DFT results

We ran r2SCAN+U on clinopyroxene NaGe2VO6(100) (terminated by a half-occupied layer of NaV, with O beneath) and found that its surface energy is 1.1 J/m².

When orthorhombic YMgInTe3(130) [Cmcm, no. 63] (Mg-terminated, with In beneath) is calculated with r2SCAN+rVV10, the surface energy is 0.4 J/m².

We ran r2SCAN meta-GGA on monoclinic SrMgB2O5(001) [P21/c, no. 14] (O-terminated, with Sr beneath) and found that its surface energy is 1.0 J/m².

We ran r2SCAN meta-GGA on monoclinic Sc7C5(10-2) [C2/m, no. 12] (C-terminated, with C and Sc beneath) and found that its surface energy is 1.1 J/m².

We ran r2SCAN meta-GGA on the (10-10) surface of CrPdP [P-62m] (ending in Cr over P) and found that its surface energy is 1.4 J/m².

We ran r2SCAN meta-GGA on Heusler Pd2MnSn(111) (terminated by a half-occupied layer of Mn, with Pd beneath) and found that its surface energy is 1.3 J/m².

We ran r2SCAN meta-GGA on rock-salt AgCl(311) [Fm-3m, no. 225] (terminated by a half-occupied layer of Ag, with Cl beneath) and found that its surface energy is 0.3 J/m².

We ran r2SCAN meta-GGA on tetragonal U2O2Te(001) [I4/mmm, no. 139] (terminated by a half-occupied layer of Te, with U beneath) and found that its surface energy is 0.7 J/m².

We ran r2SCAN+rVV10 on triclinic GeVTe3(01-2) [P-1, no. 2] (Te-terminated, with Ge beneath) and found that its surface energy is 0.4 J/m².

We ran r2SCAN meta-GGA on orthorhombic Sc3Cu4Si4(100) [Immm, no. 71] (Sc3Cu4Si4-terminated, with Sc3Cu4Si4 beneath) and found that its surface energy is 2.0 J/m².

When the (001) surface of Sn3Te2S [Immm] (ending in Te over Sn) is calculated with r2SCAN+rVV10, the surface energy is 0.4 J/m².

When the (100) surface of anapaite (Ca2Fe(PO4)2·4H2O) (O-terminated, with H beneath) is calculated with r2SCAN+U, the surface energy is 0.5 J/m².

We ran r2SCAN meta-GGA on monoclinic Li2SeO4·H2O(20-1) [P21, no. 4] (terminated by 2 H (out of O2H2), with O (out of O2H2), O, LiO, LiSe, H2O (out of O2H2), 2 O, 2 O (out of O2H2) and LiSe beneath) and found that its surface energy is 0.3 J/m².

When the (001) surface of Ba2RuO2Se2 [C2/m] (ending in BaSe over O) is calculated with r2SCAN meta-GGA, the surface energy is 0.3 J/m².

When orthorhombic CsDyZnSe3(010) [Cmcm, no. 63] (Cs-terminated, with 2 Se beneath) is calculated with r2SCAN+rVV10, the surface energy is 0.5 J/m².

When tetragonal CuAg5(103) [P4/mmm, no. 123] (CuAg5-terminated, with CuAg5 beneath) is calculated with r2SCAN meta-GGA, the surface energy is 1.0 J/m².

When the (103) surface of Ta2NbC3 [Immm] (ending in Ta2NbC3 over Ta2NbC3) is calculated with r2SCAN meta-GGA, the surface energy is 1.7 J/m².

When the (101) surface of zircon (ZrSiO4) (Zr-terminated, with 2 O beneath) is calculated with r2SCAN meta-GGA, the surface energy is 1.7 J/m².

When tetragonal Cd4TeSeS2(102) [I-42m, no. 121] (Cd-terminated, with Cd2TeSeS2 beneath) is calculated with r2SCAN+rVV10, the surface energy is 0.5 J/m².

When rhombohedral In6TeO12(21-34) [R-3, no. 148] (O-terminated, with In6TeO10 beneath) is calculated with r2SCAN meta-GGA, the surface energy is 1.4 J/m².

We ran r2SCAN meta-GGA on trigonal Ca3Mg2Cu2As4(10-11) [P-3m1, no. 164] (As-terminated, with Ca beneath) and found that its surface energy is 1.0 J/m².

We ran r2SCAN+U on rhombohedral NiCO3(10-14) [R-3c, no. 167] (O-terminated, with NiCO beneath) and found that its surface energy is 0.6 J/m².

We ran r2SCAN meta-GGA on CsCl-type NiSi(111) (terminated by a half-occupied layer of Ni, with Si beneath) and found that its surface energy is 0.6 J/m².

When triclinic C2H6K3O8P(1-10) [P-1, no. 2] (terminated by H (out of HO), with a half-occupied layer of H2O2, O (out of HO), H (out of HO), K, a half-occupied layer of H2O2, KH, O (out of HO) and O beneath) is calculated with r2SCAN+rVV10, the surface energy is 0.4 J/m².